Computed values

## Mo-Pt-Ag compound Mo2PtAg in #25, +2% strain along the [001] axis, no transverse cell relaxation
DFT-PBE results
mean nearest-neighbour distance: 2.745 Å
shortest Pt nearest-neighbour distance: 2.745 Å
distance from Pt to its farthest first-shell neighbor: 2.989 Å

## indium aluminum arsenide (In2AlAs3) in #119, at the lattice parameters of In2AlP3
DFT-PBE results
mean nearest-neighbour distance: 2.486 Å
mean distance between the arsenic site and the 4 closest atoms: 2.513 Å